Formula  Symmetry  Theory  Remark  Theoretical bandgap [eV]  expt.
trigonal Na2MnTeO6  P-31c, #163  r2SCAN  -  2.7  -
rhombohedral NbSeBr  R3m, #160  r2SCAN  -  0.6  -
CoSiTe3  R-3  HSE06  -  0.9  -
ThCl4  I41/amd  HSE06  -  5.3  -
Na2ZnGe  Cmcm  r2SCAN  -  0.0  -
monoclinic dibarium titanate (Ba2TiO4)  C2/m, #12  r2SCAN  -  4.4  -
Sc2OsGa  Fm-3m  r2SCAN  -  0.0  -
RbSb  P212121  r²SCAN+rVV10  -  0.8  band gap 0.88 eV
tetragonal NaMn2SbPo  I41md, #109  r2SCAN  -  0.8  -
BaGeSb  Cmcm  r²SCAN+rVV10  -  0.0  -
orthorhombic TlVHBr2  Amm2, #38  r²SCAN+U+rVV10  -  2.3  -
tetragonal LiLaBi2  P4/nmm, #129  HSE06  -  0.0  -
rhombohedral Cs4Sn3Br12  R3m, #160  HSE06  -  1.0  -
Mn3PtN  P4/mmm  r2SCAN  -  0.0  -
Ho2NiPt7  Pmm2  r2SCAN  4f levels left out  0.0  -
rhombohedral FeInF6  R-3, #148  r²SCAN+U  -  3.9  -